First-principles data

As measured, GaPO4 (trigonal (quartz form), P3121) has a density of 3.54 g/cm³ (X-ray density). GaPO4 in I-4 was studied in PBEsol, where its density ρ equals 3.025 g/cc, its mean nearest-neighbour (NN) spacing equals 1.589 Å, its lattice constant a equals 4.934 Å, its unit-cell edge length c equals 7.428 Å and its average nearest-neighbor distance at the 4-coordinate P site equals 1.542 Å.
LaYPd2Ga2 in No. 164 was studied in r2SCAN, where its density ρ equals 7.509 g/cc, its mean nearest-neighbour (NN) spacing equals 2.788 Å, its lattice constant a equals 4.490 Å, its unit-cell edge length c equals 7.347 Å and its average nearest-neighbor distance at the 12-coordinate Y site equals 3.056 Å.
Ta2SiC in No. 194 was studied in r2SCAN, where its density ρ equals 12.17 g/cc, its mean nearest-neighbour (NN) spacing equals 2.313 Å, its lattice constant a equals 3.215 Å, its unit-cell edge length c equals 12.26 Å and its average nearest-neighbor distance at the 12-coordinate Si site equals 2.927 Å.
Within r2SCAN, Ba2AgO2I in No. 166 is found to have a density ρ of 5.204 g/cc, a mean nearest-neighbour (NN) spacing of 2.480 Å, a lattice constant a of 4.320 Å, a unit-cell edge length c of 32.07 Å and an average nearest-neighbor distance at the 2-coordinate Ag site of 2.024 Å.